DFT results

At the r2SCAN+rVV10 level, a surface Ti atom (bonded to 4 O, and to 2 F of the adsorbate; 1.6 Å below the adsorbate-free surface's top heavy atom) beside reacted NF3 (split into NO (with O from the slab, with no bond to the surface) and 3 × F (on Ti)) on hydroxylated (001) surface of anatase TiO2 with 4.7 terminal OH groups per nm² (surface concentration Γ = 0.78 nm⁻²) (remark: the real surface's full reconstruction is left out; other products may be lower) shows a shortest bond length Ti-O of 1.75 Å, a longest bond length Ti-O of 2.06 Å, a shortest bond length Ti-F (to the adsorbate) of 1.87 Å and a longest bond length Ti-F (to the adsorbate) of 2.01 Å.